Computed values

* O vacancy with 2 N in place of 2 O beside it near the interface of orthorhombic Hf0.5Zr0.5O2(100) on amorphous Al2O3, in the amorphous Al2O3, 0.0 Å away from interface 1: DFT-HSE06 (remark: one site in one model; the defect moves or rebonds away from this site) total spin magnetisation in charge state -2 0.00 Bohr magnetons
* isolated Ni adatom at a close-packed step edge of Ag(100): transition-state theory on RPBE with r²SCAN+rVV10's prefactor (remark: the same calculation in r2SCAN+rVV10 missed its lab check on barriers; the adatom is metastable, as it's lower once it enters or rearranges the surface; functionals disagree on its spin; the prefactor is assumed, and may be tenfold off) single-path rate of adatom descent at the step via atomic exchange at 25 °C 1.3e+09 s⁻¹, single-path rate of adatom descent at the step via atomic exchange at 100 °C 6.4e+09 s⁻¹, single-path rate of adatom descent at the step via atomic exchange at 250 °C 4.1e+10 s⁻¹, single-path rate of adatom descent at the step via atomic exchange at 400 °C 1.1e+11 s⁻¹
* gaseous Sn(C7H11N2)2 (C7H11N2 has SMILES CN(C)Cc1ccc[n-]1), from the P21/c polymorph, 4 formula units per primitive cell: rev-vdW-DF2 lowest vibrational frequency in the harmonic approximation 28 cm-1
* β-N4Si3, (Si_N + Mg_Si) complex, ground-state structure at each charge state q: DD-r²SCAN (remark: not checked against measurements) ε(+/0) − E_v 3.59 eV, d(E_T − E_V)/dp, +1/0 level 27 meV/GPa, pressure coefficient of the (+1/0) transition level relative to the conduction band, as depth below the CBM -13 meV/GPa
* polar orthorhombic (Pca21) Hf0.5Zr0.5O2 with Mg on 6.25% of the cation sites and compensating vacancies on 3.12% of the O sites, film orientation (001), biaxial strain +2%, one Hf15Zr15Mg2O62 SQS, switching path: uniform, polar ↔ spacer layer swap: DFT-PBEsol (remark: not checked against measurements) polarization switching barrier 32.7 meV per formula unit, ΔE(reversed − initial), same dopant site occupancy 26.2 meV per formula unit, spontaneous polarisation along c, taken as half the switched charge 40.7 μC/cm2
* cubic NiSi2 in Fm-3m, point defect Ir_Si: DFT-r2SCAN (remark: not checked against measurements; may not be converged with the cell's size) Ir impurity formation energy, referenced to bulk Ir and bulk Si -0.99 eV
* otherwise adsorbate-free GaP(110), reaction C2H5* + H* → C2H6(g) (recombinative desorption) at two top atoms that face each other across a trough (Ga-C2H5 and P-H), simulation box cross-sectional area: 1.25 nm2: r²SCAN+rVV10 (remark: this method missed its lab check on barriers) E_a 1.18 eV, back-reaction barrier from the surface-bound products 1.70 eV
* rhombohedral GaInO4Zn in R3m, point defect Co_In, ordered approximant, q = +1 defect with 1 unpaired e⁻: DFT-HSE06 (remark: its small supercell probably lowers the symmetry) Co–O interatomic distance (4 closest O neighbours) 1.95 Å, stretching force constant between cobalt and each of its 4 nearest oxygen atoms 3.8 eV/Å², d(Co–O) for the 5th–6th nearest O atoms 1.96 Å, Co–O stretching force constant for the 5th to 6th nearest O atoms 3.2 eV/Å²
* Gd-doped tetragonal (P42/nmc) Hf0.5Zr0.5O2 with Gd on 12.5% of cation sites and compensating vacancies on 3.12% of O sites, ε_xx = ε_yy = 0% referred to the polar phase's (111) plane, this phase's own lowest-energy orientation, one SQS realization, Hf14Zr14Gd4O62: HSE06 on r²SCAN+rVV10 geometries (remark: not checked against measurements; the tetragonal cell is distorted, and is tetragonal only on average; nearer to cubic than to tetragonal; 4f levels left out) highest occupied level relative to that of the polar Pca2_1 film, aligned at the anions -0.03 eV, conduction band minimum relative to that of the polar Pca21 film (aligned at the anions) 0.28 eV
* oxidative addition MoCl4(g) + GeH4(g) → MoH(GeH3)Cl4(g): transition-state theory with Eckart tunneling on ωB97M-V//ωB97X-D3(BJ) (remark: this method missed its lab check on rates; part of the path wasn't followed, so the barrier may be higher; needs a change of spin, so may be far slower; may be far slower at low pressure; a path in another spin may be far faster) log10 k (k in cm³ molecule⁻¹ s⁻¹, 100 °C, singlet path, high-pressure limit) -33.3, log10 k (k in cm³ molecule⁻¹ s⁻¹, 200 °C, singlet path, high-pressure limit) -29.1, log10 k (k in cm³ molecule⁻¹ s⁻¹, 300 °C, singlet path, high-pressure limit) -26.3, log10 k (k in cm³ molecule⁻¹ s⁻¹, 400 °C, singlet path, high-pressure limit) -24.3
* ordered Hf0.5Zr0.5O2 in Pc, (W_Hf + La_Zr) complex, polar orthorhombic phase, Hf and Zr in alternate (001) planes, charge 0, spin 1/2, about C1 symmetry, nucleus: Zr with 7 O at 2.03 to 2.26 Å, 3.48 Å from the atom with the most spin: DD-PBE0 on HSE06 geometries (remark: hardly checked against measurements for such a metal; the isotropic part is numerically unsure by about 3 MHz; the isotropic part lacks core polarization) isotropic ⁹¹Zr HFCC -9.31 MHz
* hexagonal Ti in P6_3/mmc, cadmium impurity atoms dissolved: RPBE on r²SCAN geometries (remark: the same calculation in r2SCAN missed its lab check on differences between solutes; this route is in doubt) equilibrium activation enthalpy of vacancy-assisted diffusion, with its most stable site as the zero of energy 2.60 eV
* interstitial O near the a-HfO2/a-InGa3Zn2O8 interface, distance 0.0 Å into a-HfO2 from interface 2, bonding: 2 O (q = +2), 2 Hf + 1 In + 1 Zn (q = -2): DFT-HSE06 (remark: one site in one model; the defect moves or rebonds away from this site; this method missed its lab check) a_iso (17O, atom with the most spin, q = -1) -53.3 MHz
* aqueous HF + H3O⁺ etch step on an oxidized Sn nitride surface (cluster Sn(OH)3-NHSn(OH)3, Sn-N bond broken), 1 M pre-complexed etchant, +3 explicit H2O, new metal-ligand bond forms first: ωB97M-V/SMD//B3LYP-D4 (remark: this method missed its lab check; the metal has fewer neighbors than in many solids, so may react far more easily than its film; the metal may hold too few waters; ωB97M-V's barriers on metals are below measured ones; forms with a further bridge, which can be much lower, were left out) electronic part (gas phase) of the Gibbs activation barrier at 25 °C 123.8 kJ mol⁻¹, ΔΔG‡_solv (continuum model, 25 °C) -39.6 kJ mol⁻¹, ΔZPVE term in ΔG‡ (25 °C) -4.9 kJ mol⁻¹, −TΔS contribution to ΔG‡ at 25 °C 2.5 kJ mol⁻¹
* reaction Rh(EtCp)(chd)(g) + 13 HCOOH(g) → Rh(s) + 26 CO(g) + 43/2 H2(g), chd: 1,3-cyclohexadiene: optB88-vdW//rev-vdW-DF2 (remark: this method missed its lab check, putting depositions too far uphill) reaction energy without zero-point or thermal corrections 29.93 eV, reaction free energy ΔG(T = 200 °C, p_i = 1 bar for each gas) 2.05 eV, reaction free energy ΔG(T = 300 °C, p_i = 1 bar for each gas) -2.59 eV, reaction free energy ΔG(T = 400 °C, p_i = 1 bar for each gas) -7.27 eV
* hexagonal NNb in P-6m2, point defect Ni_i: DFT-r2SCAN (remark: not checked against measurements) solution energy of Ni relative to bulk Ni 5.89 eV